DFT results

With harmonic transition-state theory on RPBE//rev-vdW-DF2, we obtain for the formation of Ti(N(CH₃)₂)2Cl* and AlH₃Cl* from Ti(N(CH₃)₂)2Cl₂* and AlH₃* on the Al termination of γ-TiAl(110) (remark: a bond is so stretched that an adsorbate may be little more than its pieces; further bonds break past the saddle) a log10 of the backward rate constant in s⁻¹ (300 °C, per site at unit coverages) of -3.3.
With ωB97M-V//r2SCAN+rVV10, we obtain for the reaction C2H5S* + H2 → EtSH + H* at a full inhibitor layer of ethanethiol (bound by EtSH + OH* → C2H5S* + H2O; 4.5 per nm²) on amorphous Al₂O₃ surface bearing 7.2 OH groups per nm² (cell footprint 1.11 nm²) (remark: r2SCAN+rVV10 missed its lab check on layers' densities and losses; an approximate top, which may be no true saddle; one patch of a glass that a learned potential made; the slab has a lower form) an activation barrier (from the adsorbed state) of 1.71 eV and a transition-state energy (relative to the separated reactants) of 1.63 eV.
With PBE0-D3(BJ), we obtain for the gas-phase reaction CH3C(CH3)O → CH3C(CH2)O + H (remark: not checked against measurements) a reaction enthalpy at 298 K of 387.2 kJ/mol and a reaction entropy at 298 K and 1 bar of 117 J/(mol K).
With r2SCAN+rVV10//rev-vdW-DF2, we obtain for the Ru(cyclo[CH₂CHCHCHCHCH])(CO)₃ surface species on (0001)-oriented ruthenium (remark: the same calculation in rev-vdW-DF2 missed its lab check; some starts fell apart, so it may be short-lived) a formation energy (against Ru(s), CH4(g), H2O(g) and H2(g)) of 9.54 eV.
With r2SCAN ΔSCF on r2SCAN+rVV10 geometries, we obtain for a surface O atom (bonded to H and Si, and to Si of the adsorbate; donating an H bond to O; 0.1 Å below the adsorbate-free surface's top heavy atom) beside intact adsorbed SiCl2 on amorphous SiO₂ bearing 4.1 OH groups per square nanometer (adsorbed at an areal density of 0.69/nm²) (remark: its lab check passed, but had no case like this; one small patch, and a learned potential made the glass; the surface is metastable, as it has a lower form; at best metastable, as a reacted form is lower) a core-level O 1s binding energy (from the vacuum level of the adsorbate-free surface, calibrated to one measured line) of 539.13 eV, a core-level O 1s binding-energy shift (relative to the substrate's own line) of 0.93 eV, an initial-state part of the O 1s shift (relative to the substrate's own line) of 1.09 eV and a final-state (screening) part of the O 1s shift (relative to the substrate's own line) of -0.16 eV.
With optB88-vdW//rev-vdW-DF2, we obtain for the elementary step CCHCHCCHC* + * → CCHCHC* + CHC* on Si-terminated TiSi₂(111) in the C54 phase (remark: the same calculation in rev-vdW-DF2 missed its lab check; the surface itself rearranges) an activation barrier from the adsorbed reactant of 1.80 eV.
Calculations on a Si atom (bonded to 4 O, and to O of the surface) of intact adsorbed Si(OEt)4 on amorphous HfO₂ bearing 6.7 OH groups per square nanometer (adsorbed at an areal density of 0.84/nm²) with r2SCAN ΔSCF on r2SCAN+rVV10 geometries (remark: its lab check passed, but had no case like this; one small patch, and a learned potential made the glass; a bond of the surface opens) yield a core-level Si 2p3/2 binding energy (from the vacuum level of the adsorbate-free surface, calibrated to one measured line) of 107.60 eV.
Calculations on interstitial O at the (101)[010] symmetric tilt grain boundary in θ-CuAl2 (one solute atom per 0.92 nm²) with DFT-PBEsol (remark: not checked against measurements; a lower structure of the clean boundary exists) yield a Rice-Wang change in the work of separation per solute atom (negative if embrittling) (solute at its most stable site on either fracture surface) of 0.30 eV.
With DFT-r2SCAN, we obtain for an O atom (bonded to 2 Ga and 1 Zn; 3.37 Å from the defect) at an O vacancy (charge +2; the missing O was bonded to 2 In and 1 Zn; nearest metals In at 2.0 Å, In at 2.1 Å, Zn at 2.8 Å, Zn at 3.5 Å and Ga at 3.6 Å) in amorphous InGaZnO₄ (remark: not checked against measurements; a learned potential made the glass; includes a lasting rearrangement of the glass; without the cell's charged background, about 0.2 eV higher per unit of positive charge; with the core hole its sign may differ) an initial-state O 1s binding-energy shift (relative to its element's mean in the defect-free film) of 0.46 eV and an initial-state O 1s binding-energy shift (relative to the same atom without the defect) of -0.16 eV.
With r2SCAN ΔSCF on r2SCAN+rVV10 geometries, we obtain for a Cl atom (bonded to Ga) of intact adsorbed GaCl on bare Cu(111) (coverage 1.14 per nm²) (remark: not checked against measurements) a core-level Cl 2p3/2 binding-energy shift (relative to Cl bonded to Ga in gaseous GaCl, after adding the adsorbate-free surface's work function) of -1.58 eV, an initial-state part of the Cl 2p3/2 shift (relative to Cl bonded to Ga in gaseous GaCl, after adding the adsorbate-free surface's work function) of 0.68 eV and a final-state (screening) part of the Cl 2p3/2 shift (relative to Cl bonded to Ga in gaseous GaCl, after adding the adsorbate-free surface's work function) of -2.26 eV.
With r2SCAN-D4//ωB97X-D3(BJ), we obtain for the gas-phase electron–GeCl₄(NH₃) collision process yielding the GeCl₃(NH₃)⁺ fragment ion, a neutral Cl atom and 2 free electrons (remark: not checked against measurements) a thermochemical threshold energy at 0 K of 9.88 eV.
Calculations on a substitutional magnesium impurity at the gallium site (Mg_Ga) in beta-gallia (6-fold O-coordinated Ga site, mean distance 2.00 Å, total magnetic moment 2 μB for q = +1 and 1 μB for q = 0, metastable configuration for q = 0) with DD-r2SCAN (remark: the carrier changes its orbital on the way; from an extrapolated curve; such barriers missed their lab check, and real ones can be far lower) yield a classical capture barrier from the configuration-coordinate curves (electron capture at charge +1) of 1.46 eV and a Marcus capture barrier (electron capture at charge +1) of 1.90 eV.
Calculations on the gas-phase ion-pair formation e⁻ + WCl5(SMe) → WCl5⁻ + SMe⁺ + e⁻ with B2GP-PLYP-D3(BJ)//ωB97X-D3(BJ) (remark: not checked against measurements) yield a thermochemical threshold energy at 0 K of 7.63 eV.
Calculations on a substitutional carbon impurity at the nitrogen site (C_N) in ordered In₀.₁₂₅Al₀.₈₇₅N (Cm, #8) (ordered alloy, Wyckoff position 2a, coordinated by 4 Al at an average distance of 1.92 Å) with DFT-HSE06 (remark: not checked against measurements) yield a zero phonon line (electron capture at charge 0) of 2.99 eV, a relaxation energy (electron capture at charge 0) of 0.74 eV, a mean phonon energy (electron capture at charge 0) of 75 meV, a lower bound on the Huang Rhys factor (electron capture at charge 0) of 9.8, a classical barrier to nonradiative capture (electron capture at charge 0) of 1.71 eV and an emission peak if radiative (electron capture at charge 0) of 2.25 eV.
Calculations on N2H4 adsorbed on Si(100)-(2×1), with one H on each dimer atom (coverage 0.85 per nm², intact) with r2SCAN+rVV10 yield a net Bader charge on the adsorbate of 0.00 e and a vacuum level shift on adsorption of -0.15 eV.
Calculations on Pca2₁ ZrO₂ with 6.25% Ti on the cation sites ((111) epitaxial film, biaxial strain of -2%, alloy modelled by one Zr₃₀Ti₂O₆₄ SQS, spatially uniform switching via a tetragonal structure) with DFT-r2SCAN (remark: the same calculation in r2SCAN+rVV10 missed its lab check; real films switch at far lower fields) yield an intrinsic coercive field from the path's steepest slope (forward) of 7.0 MV/cm and an intrinsic coercive field from the path's steepest slope (backward) of 7.2 MV/cm.
Calculations on As_Si at the (110) stacking fault in moly disilicide (I4/mmm, #139) (fault vector 1/4[1-11]) with RPBE on r2SCAN geometries (remark: not checked against measurements) yield a segregation energy (on the site nearest the fault plane, negative if bound) of 0.237 eV and a segregation energy (on the lowest site near the fault, negative if bound) of 0.035 eV.
With DFT-r2SCAN, we obtain for a substitutional aluminum impurity at the nitrogen site (Al_N) in zirconium(III) nitride (Fm-3m, #225) (element-rich limits at μ_i = μ_i(pure element) or where a vacancy formation energy reaches zero, other compounds neglected) (remark: not checked against measurements) a solution energy (Zr-rich, Al from bulk Al) of 4.68 eV and a solution energy (N-rich, Al from bulk Al) of 6.90 eV.
Calculations on a defect pair of a substitutional nitrogen impurity at the oxygen site and a substitutional zinc impurity at the tin site (N_O–Zn_Sn) in cassiterite (tin(IV) oxide) (net charge +3 e) with DFT-r2SCAN yield a Bader charge of O (one atom 1.9 Å from the defect's centre) of -0.70 e, a Bader charge of O (one atom 2.0 Å from the defect's centre) of -0.70 e, a Bader charge of O (one atom 2.1 Å from the defect's centre) of -1.25 e, a Bader charge of O (one atom 2.2 Å from the defect's centre) of -1.25 e, a Bader charge of O (one atom 2.6 Å from the defect's centre) of -1.25 e and a Bader charge of Sn (one atom 3.0 Å from the defect's centre) of 2.50 e.
With RPBE ΔSCF on r2SCAN+rVV10 geometries, we obtain for a surface Ni atom (bonded to 4 Si, and to Cl of the adsorbate; 0.2 Å above the adsorbate-free surface's top heavy atom) beside reacted GaCl3 (split into Cl2Ga (on Ni and Si) and Cl (on Si)) on clean (010) face of orthorhombic NiSi (Pnma, shortest axis b) (adsorbed at an areal density of 0.89/nm²) (remark: its lab check passed, but had no case like this; the thin slab distorts; the surface is metastable, as it has a lower form; other products may be lower) a core-level Ni 2p3/2 binding-energy shift (relative to the substrate's own line) of -0.89 eV.
With DFT-HSE06, we obtain for an O vacancy with added 2 H near the interface of amorphous Al2O3 on amorphous InGa3Zn2O8 (0.4 Å into the amorphous Al2O3 from interface 2) (remark: one site in one model) a net spin moment (charge state +1) of 1 μB and a largest Hirshfeld spin of one atom, on H (charge state +1) of 0.23 μB.
With DFT-r2SCAN, we obtain for polar orthorhombic (Pca21) Hf0.5Zr0.5O2 with N on 1.56% of the anion sites and F on 1.56% of the anion sites (fully relaxed Hf₁₆Zr₁₆O₆₂NF supercell, one special quasi-random structure) (remark: not checked against measurements) a mean optical permittivity of 4.89.
Calculations on the transition state in the aqueous cleavage of the Ge-H bond of Ge(GeH3)2(OH)-H (a cluster model of germanium) by HF (3 further explicit waters, etchant at 1 mol/L, direct path with no adduct; at this point: Ge-F forms, Ge-H breaks and H transfer) with ωB97M-V/SMD//B3LYP-D4 yield a Ge-H Wiberg bond order (bond to the leaving group) of 0.42, an intrinsic atomic orbital charge on the central Ge of 0.81 e, an intrinsic atomic orbital charge on the leaving H of -0.28 e and a Ge-F Wiberg bond order (forming bond) of 0.41.
Calculations on gaseous GaMe3⁺ (doublet, cation of: trimethylgallium (TMGa)) with ωB97X-D3(BJ) yield a shortest Ga-C distance (center to ligand) of 1.922 Å, a longest Ga-C distance (center to ligand) of 2.358 Å, a smallest C-Ga-C angle of 100 degrees and a largest C-Ga-C angle of 159 degrees.
Calculations on benzotriazole adsorbed on amorphous Si3N4 with 4.3 NH2 and 4.3 NH per nm² (coverage 0.86 × 10¹⁴ cm⁻², molecular state) with r2SCAN+rVV10 (remark: not checked against measurements; one small patch, and a learned potential made the glass; the surface is metastable, as it has a lower form) yield an adsorption energy (negative if bound) of -1.08 eV.
Calculations on gaseous BH2(NEt2) (name: (diethylamino)borane) with binary-encounter-Bethe (BEB) theory on Hartree-Fock orbitals with an ωB97M-V threshold (remark: not checked against measurements) yield an electron-impact ionization rate coefficient (Maxwellian electrons, kT = 2 eV) of 2.5e-16 m³/s, an electron-impact ionization rate coefficient (Maxwellian electrons, kT = 3 eV) of 2.3e-15 m³/s, an electron-impact ionization rate coefficient (Maxwellian electrons, kT = 5 eV) of 1.6e-14 m³/s and an electron-impact ionization rate coefficient (Maxwellian electrons, kT = 10 eV) of 9.5e-14 m³/s.
With PBEsol + Boltzmann transport with a constant mean free path, we obtain for Heusler ScAg₂In (r²SCAN geometry) (remark: the same calculation in r2SCAN missed its lab check; the mean Hall coefficient's sign depends on the scattering that is assumed) an ordinary weak-field Hall coefficient at 295 K (negative if electron-like) of 1.47 ×10⁻¹⁰ m³/C.
Calculations on a Ga atom (bonded to 4 O; 3.74 Å from the defect) at an O vacancy holding one H (charge +1; as H on metal; the missing O was bonded to 2 In and 1 Ga; nearest metals Ga at 1.8 Å, In at 2.1 Å, In at 2.2 Å, Ga at 3.1 Å and Ga at 3.2 Å) in amorphous In-Ga-Zn oxide (In:Ga:Zn = 1:3:2) with LAK on r2SCAN geometries (remark: such values missed their lab check; a learned potential made the glass) yield a quadrupole coupling C_Q of ⁷¹Ga of 15.6 MHz.
With r2SCAN+rVV10, we obtain for a free-standing (100) film of 6 cation layers cut from monoclinic (P21/c) Hf0.5Zr0.5O2 (Hf and Zr in alternate planes, at +1.5% biaxial strain, bare) (remark: not checked against measurements) a surface energy (mean of both faces, relative to the equally strained crystal) of 2.00 J/m2, an energy relative to the bulk monoclinic (P21/c) phase without strain of 607.7 meV per cation, an energy of the equally strained crystal that it was cut from relative to the bulk monoclinic (P21/c) phase without strain of 19.0 meV per cation and a magnitude of the difference between its faces' vacuum levels of 0.00 eV.
With DFT-PBEsol, we obtain for wz-AlN:Ga,Gd with 8.33% Ga and 8.33% Gd as percentages of all cation sites (fully relaxed Al₄₀Ga₄Gd₄N₄₈ supercell, one special quasi-random structure) (remark: not checked against measurements) a lattice constant a of 3.177 Å and a lattice constant c of 5.071 Å.
With ωB97M-V/SMD//B3LYP-D4 with 12 explicit outer waters, we obtain for [Ga(C₂H₆O₂)(H₂O)₄]³⁺ in aqueous solution (octahedral, singlet, ligand bound by 2 alcohol OH, protonated at coordinated alcohol O ×2; ligand, in any protonation state: ethylene glycol) a total intrinsic atomic orbital charge on the outer waters of 0.95 e.
With DFT-r2SCAN, we obtain for 4H-SiC (P63mc) with Bi on 2.78% of the C sites (1.3×10²¹ cm⁻³) (periodic array of neutral dopants, site beside 4 Si (hexagonal), at the undoped r2SCAN lattice, site symmetry 3m, no spin-orbit coupling) (remark: the same calculation in HSE06 missed its lab check; another form is close in energy, and other methods may prefer it) an optical effective mass along c (undoped host with as many electrons in rigid bands) of 0.694 m_e and an optical effective mass perpendicular to c (undoped host with as many electrons in rigid bands) of 0.376 m_e.